Computed values

compound; symmetry; case; observed; theory; result
YScIn2N4; R-3m; neutral Y-on-Sc antisite, 32-atom cell, from the pure elements; -; GGA-PBE; formation enthalpy 0.22 eV
alpha-titanium; P6₃/mmc, #194; (0001) surface, 11.5-Å-thick slab; work function = 4.45 eV (hcp, (0001) face); GGA-PBEsol; WF 4.57 eV